DFT results

| crystal | symmetry | system | functional | remark | single-atom zinc binding energy in the host [eV] |
|---|---|---|---|---|---|
| Nb3B2 | P4/mbm | interstitial Zn | r2SCAN | with one B atom pushed out of its site, with the framework broken | -4.76 |